Computed values

adsorbate-free Cu (111) facet, Nb atom (bonded to 5 F, and to Cu of the surface) of intact adsorbed NbF5, coverage = 1.14/nm2 by r2SCAN+rVV10 => shortest bond length Nb-F 1.84 Å, longest bond length Nb-F 1.89 Å, bond length Nb-Cu (to the surface) 3.06 Å, height above the adsorbate-free surface's top heavy atom 2.8 Å